DFT results

Cr at the Σ5 symmetric tilt grain boundary on the (210) plane with [001] tilt axis in fcc Rh, energetically preferred site, 0.81 nm² of boundary area per solute atom | r2SCAN | nearest Rh neighbor distance of the Cr solute 2.28 Å | Bader charge of solute Cr 0.98 e | Hirshfeld-projected local moment on the Cr impurity atom 2.15 Bohr magnetons | Voronoi polyhedral volume of the Cr solute atom 13.6 Å3